| Compound | Space group | Case | Functional | Remark | Result | observed |
|---|---|---|---|---|---|---|
| VTiCN | P2/m, no. 10 | - | PET-OMat-S (machine-learned potential) | - | frequency of the lowest Γ-point optical mode (negative values denote imaginary frequencies) -62.75 cm^-1 | - |
| Zr4CN | Cmmm, no. 65 | -2% isotropic strain within the (010) plane | DFT (PBEsol) | without LO-TO splitting | highest Γ-point phonon frequency 631 cm^-1 | - |
| BaSrAuP | F-43m, no. 216 | - | DFT-LDA | - | E_form -0.91 eV per atom | - |
| RhIn2 | Fm-3m, no. 225 | - | BEEF-vdW | without LO-TO splitting | highest Γ-point phonon frequency 147 cm^-1 | - |
| Mn3RuSn8 | P422, no. 89 | - | MACE-MPA-0 (machine-learned potential) | - | E_form -0.07 eV per atom | - |
| silver gallium selenide | P-4m2, no. 115 | same cell size and shape as AgAlSe2 | B1WC | - | theoretical energy gap 0.87 eV | unstrained AgGaSe2 (I-42d): band gap 1.83 eV (direct) |
| Rh2GaGe | Fm-3m, no. 225 | - | r2SCAN meta-GGA | without LO-TO splitting | highest Γ-point phonon frequency 188 cm^-1 | - |
| CuGaSn | F-43m | - | MS-B86bl | - | density of states within about 0.2 eV of the Fermi energy 0.352 states/eV per atom; mean magnitude of the group velocity on the Fermi surface 11.67 10⁵ m/s | - |